Calculated properties

Q: What does PBEsol give for Mg₂ZrIr₃ (space group Cmmm)?
A: The shear modulus is 86 GPa and the Young's modulus is 222 GPa.